First-principles data

With PET-OMat-S (machine-learned potential), we obtain for Sc2Au2SnGe (P-4m2) an energy of mixing from ScAuSn and ScAuGe in the F-43m structure of 11.63 meV/atom.